DFT (LDA) predicts that B2 PdCu has a density of states N(E) averaged over approximately EF ± 0.2 eV of 0.893 states/eV per atom, a Fermi-surface average of vF of 3.313 10⁵ m/s, a Voigt–Reuss–Hill shear modulus of 58.71 GPa, a VRH Young's modulus of 161.3 GPa, an elastic stiffness coefficient c11 of 239.0 GPa and an elastic stiffness coefficient c12 of 199.6 GPa.
r2SCAN+rVV10 gives intermetallic LiHgBi [Cmcm] a density of states N(E) averaged over approximately EF ± 0.2 eV of 0.383 states/eV per atom.
DFT-r2SCAN gives sodium iron phosphide (NaFeP) [P4/nmm] a density of states N(E) averaged over approximately EF ± 0.2 eV of 0.363 states/eV per atom.
DFT-PBEsol gives intermetallic MoCu₈ [I4/mmm] a density of states N(E) averaged over approximately EF ± 0.2 eV of 0.502 states/eV per atom.
WC predicts that hexagonal close-packed titanium (+1% biaxial strain in the (11-20) plane) has a density of states N(E) averaged over approximately EF ± 0.2 eV of 1.204 states/eV per atom and a Fermi-surface average of vF of 2.464 10⁵ m/s.
DFT-PBEsol gives MgNb₃Ir₂NiIn₂ [Amm2] (on the lattice of MgZr3Ir2NiIn2) a density of states N(E) averaged over approximately EF ± 0.2 eV of 0.734 states/eV per atom.
DFT-HSE06 predicts that Cr3Si-type Mo₃Pt has a density of states N(E) averaged over approximately EF ± 0.2 eV of 0.573 states/eV per atom.
DFT-r2SCAN gives intermetallic MnCo [Pm3̄m] (+4.5% uniaxial strain along [001]) a density of states N(E) averaged over approximately EF ± 0.2 eV of 0.778 states/eV per atom, a Fermi-surface average of vF of 3.475 10⁵ m/s, a near-EF spin polarization of 84.99 %, a maximum spin magnetic moment on a single atom of 3.019 Bohr magnetons, a strain energy Es of 16.59 meV atom⁻¹ and a σ (uniaxial, tension positive) of 8.823 GPa.
r2SCAN+D3(BJ) gives intermetallic Cu₂Al₃ [P3̄m1] a density of states N(E) averaged over approximately EF ± 0.2 eV of 0.216 states/eV per atom.
DFT-HSE06 gives V7Ru [I4/mmm] (-4.5% uniaxial strain along [001], other dimensions held) a density of states N(E) averaged over approximately EF ± 0.2 eV of 0.702 states/eV per atom, a strain energy Es of 26.04 meV atom⁻¹ and a σ (uniaxial, tension positive) of -16.08 GPa.
DFT-r2SCAN gives intermetallic Y₄Ir₃Au [P4/mmm] (+3% uniaxial strain along [100], other dimensions held) (remark: doubtful) a density of states N(E) averaged over approximately EF ± 0.2 eV of 0.454 states/eV per atom.
vdW-DF2 predicts that Cu3AuSn6 [R-3m] (-3% uniaxial strain along [0001]) has a density of states N(E) averaged over approximately EF ± 0.2 eV of 0.413 states/eV per atom.
DFT (LDA) predicts that MnN₂Se₂ [P3̄m1] has a density of states N(E) averaged over approximately EF ± 0.2 eV of 0.278 states/eV per atom, a near-EF spin polarization of -47.19 %, a maximum spin magnetic moment on a single atom of 2.644 Bohr magnetons, a MAE per atom (> 0 for easy axis) of 0.018 meV atom⁻¹, a magnetocrystalline anisotropy energy per unit volume (positive values favor an easy axis) of 0.140 MJ/m³ and an orbital magnetic moment of the most magnetic element of 0.025 Bohr magnetons.
GW (G₀W₀@PBE) gives intermetallic CoNi [Pm3̄m] a density of states N(E) averaged over approximately EF ± 0.2 eV of 1.923 states/eV per atom and a near-EF spin polarization of -81.83 %.
HSEsol predicts that silver copper iodide (AgCu₂I₄) [P4̄2m] (+2% biaxial strain in the (110) plane) has a density of states N(E) averaged over approximately EF ± 0.2 eV of 0.589 states/eV per atom.
DFT-r2SCAN gives intermetallic NiPtCuAl₃ [Pmm2] a density of states N(E) averaged over approximately EF ± 0.2 eV of 0.410 states/eV per atom.